VMg5O6 (P-3m1) / r2SCAN+U / site magnetic moment (max.) 2.17 μ_B / magnetization 0.00 T / energy of the lowest non-ferromagnetic order relative to the ferromagnetic state -287 meV per magnetic atom
MoHf3Mg (P3) / PET-MAD, harmonic, on a structure that the potential relaxed and DFT didn't / wavenumber of the lowest-lying q = 0 optical phonon computed with an ML potential (negative for an unstable mode) 9 cm⁻¹ / MLIP highest zone-center phonon frequency without the non-analytical correction 300 cm⁻¹ / phonon ω_min over cell-doubling q (ML potential, < 0 if imaginary) 4 cm⁻¹ / most negative phonon frequency (MLIP, 0 if no imaginary modes) 0 cm⁻¹ / maximum phonon frequency (machine-learning potential) 300 cm⁻¹ / first moment of the normalised phonon DOS from a machine-learned potential 131 cm⁻¹
Fe2HfLa (I4/mmm) / r²SCAN / average volume per atom 21 Å3/atom
SbAsS3 (P21/c) / HSE06 / calculated band-gap energy 2.4 eV [observed: SbAsS3 (amorphous): optical gap = 1.93 eV (film, 298 K, indirect allowed Tauc fit, as-prepared, optical transmission)]
RuBa3P3 (Cmce) / r²SCAN / E_f -1.0 eV atom⁻¹
ZrCrSe3F (P21/m) / r2SCAN+rVV10 / E_f -1.6 eV atom⁻¹
Fe4Nb2ZrSi (R3m) / PBEsol / E_f -0.4 eV atom⁻¹
Zn3InBi3 (P3) / r2SCAN+rVV10 / crystallographic density D_x 8.33 g/cc / E_compound − E_competing phases 19 meV atom⁻¹ / cohesive energy per atom 2.18 eV atom⁻¹ / DOS at the Fermi level 0.16 per eV per atom